First-principles data

Formula, Case, Theory, Remark, Surface stress component parallel to the 5.06 Å lattice vector (positive = tensile) [N/m], Surface stress σs perpendicular to the 5.06 Å cell vector (negative if compressive) [N/m], Absolute shear surface stress along the 5.06 Å lattice vector [N/m]
a free-standing (110) film of 6 cation layers cut from tetragonal (P42/nmc) Hf0.5Zr0.5O2, "indexed on a 3.6 × 3.6 × 5.2 Å cell, Hf and Zr in alternate planes, with 1 × (O replaced by NH) on each face per 26 Å² cell", r2SCAN+rVV10, not checked against measurements; it may have no barrier to the lower form; only metastable, 2.66, 4.25, 0.01
unsupported 4-cation-layer (101) slab cleaved from ferroelectric o-ZrO2 (Pca21), "polar axis c, with 1 × (OH⁻ added on the positive face and H⁺ added on the negative face) per 37 Å² cell", r2SCAN+rVV10, not checked against measurements, 0.23, 4.55, 1.49